Calculated properties

Compound, Functional, Interfacial work of separation [J/m^2], Minimum distance across the interface d_min [angstrom], Contact potential difference Φ(film) − Φ(substrate) [eV]
tetragonal CoGa₃(001) covered by cubic YSb(100), r2SCAN+rVV10, 1.82, 2.58, -0.605